| Compound | Symmetry | System | experiment | Theory | Result |
|---|---|---|---|---|---|
| B5P3N2 | R3m | - | - | GFN1-xTB (tight binding) | elastic constant C13 106.9 GPa; elastic constant C33 533.3 GPa; elastic constant C44 146.6 GPa; Poisson's ratio (Hill average) 0.228; Vickers hardness (empirical estimate) 22.59 GPa; longitudinal speed of sound in a polycrystal 11.84 km/s |
| HfSSe | P3m1 | - | - | rev-vdW-DF2 | elastic constant C13 8.61 GPa; elastic constant C33 39.45 GPa; elastic constant C44 11.54 GPa; Poisson's ratio (Hill average) 0.213 |
| ScAlO3 | R3c | - | ScAlO3 (Pnma): transverse speed of sound = 4.86 km/s (polycrystal, bulk density 4.15 g/cm3); ScAlO3 (perovskite, Pnma): longitudinal speed of sound = 10.08 km/s (isotropic aggregate value) | PBEsol | elastic constant C13 99.30 GPa; elastic constant C33 254.4 GPa; elastic constant C44 103.8 GPa; Poisson's ratio (Hill average) 0.270; longitudinal speed of sound in a polycrystal 8.948 km/s; transverse speed of sound in a polycrystal 5.026 km/s |
| GaTaC2 | P63mc | - | - | PBE | elastic constant C13 85.53 GPa; elastic constant C33 259.0 GPa; elastic constant C44 41.84 GPa; Poisson's ratio (Hill average) 0.325; longitudinal speed of sound in a polycrystal 5.398 km/s; transverse speed of sound in a polycrystal 2.748 km/s |
| ordered AlAs0.5Sb0.5 | R3m | - | - | PBE+D3(BJ) | elastic constant C13 31.06 GPa; elastic constant C33 122.8 GPa; elastic constant C44 30.78 GPa |
| wurtzite GaAs | - | - | GaAs (F-43m): Poisson's ratio = 0.24, longitudinal speed of sound = 5.24 km/s; GaAs (sphalerite, F-43m): Knoop hardness = 7.5 GPa (single crystal, 25 g load, varies with orientation) | PBEsol | elastic constant C13 29.22 GPa; elastic constant C33 150.5 GPa; elastic constant C44 33.86 GPa; Poisson's ratio (Hill average) 0.247; Vickers hardness (empirical estimate) 6.244 GPa; longitudinal speed of sound in a polycrystal 4.879 km/s |
| InGaAlP3 | P3m1 | - | - | PBE | elastic constant C13 36.15 GPa; elastic constant C33 146.4 GPa; elastic constant C44 36.13 GPa; Poisson's ratio (Hill average) 0.258; Vickers hardness (empirical estimate) 6.221 GPa; longitudinal speed of sound in a polycrystal 5.829 km/s |
| TiSSe | P3m1 | on the lattice of HfSSe | - | r2SCAN+D3(BJ) | elastic constant C13 -1.02 GPa; elastic constant C33 12.55 GPa; elastic constant C44 8.23 GPa; Poisson's ratio (Hill average) 0.101 |
| wurtzite InP | P63mc | - | InP (F-43m): Poisson's ratio = 0.36; InP (sphalerite, F-43m): Vickers hardness = 4.35 GPa (50 g load); InP (zincblende, F-43m): longitudinal speed of sound = 5.13 km/s (300 K) | LDA | elastic constant C13 40.09 GPa; elastic constant C33 141.1 GPa; elastic constant C44 27.91 GPa; Poisson's ratio (Hill average) 0.297; Vickers hardness (empirical estimate) 5.121 GPa; longitudinal speed of sound in a polycrystal 4.883 km/s |
| ordered Cs0.5Rb0.5Au | P4/mmm | - | - | PBE | elastic constant C13 6.73 GPa; elastic constant C33 19.67 GPa; elastic constant C44 6.61 GPa |
| ordered LiTa0.5Nb0.5O3 | R-3 | - | - | PBEsol | elastic constant C13 104.8 GPa; elastic constant C33 285.2 GPa; elastic constant C44 111.3 GPa; Poisson's ratio (Hill average) 0.227; longitudinal speed of sound in a polycrystal 6.833 km/s; transverse speed of sound in a polycrystal 4.062 km/s |
| NbC | P-6m2 | - | - | PBE | elastic constant C13 133.4 GPa; elastic constant C33 682.7 GPa; elastic constant C44 39.42 GPa |
| TaP | P-6m2 | - | - | optB88-vdW | elastic constant C13 148.7 GPa; elastic constant C33 417.6 GPa; elastic constant C44 193.1 GPa; Poisson's ratio (Hill average) 0.240; longitudinal speed of sound in a polycrystal 5.757 km/s; transverse speed of sound in a polycrystal 3.368 km/s |
| Al3As2P | P3m1 | - | - | PBEsol | elastic constant C13 40.77 GPa; elastic constant C33 149.1 GPa; elastic constant C44 36.45 GPa; Poisson's ratio (Hill average) 0.272; Vickers hardness (empirical estimate) 6.256 GPa; longitudinal speed of sound in a polycrystal 6.344 km/s |
| LiAsO2 | R-3m | - | - | PBE | elastic constant C13 43.37 GPa; elastic constant C33 150.1 GPa; elastic constant C44 31.93 GPa |
| TiTaMo2 | P4/mmm | - | - | PBE | elastic constant C13 158.1 GPa; elastic constant C33 268.3 GPa; elastic constant C44 23.38 GPa; Drude plasma energy (mean over directions) 7.521 eV; Drude plasma energy (in the basal plane) 7.510 eV; Drude plasma energy (along c) 7.542 eV |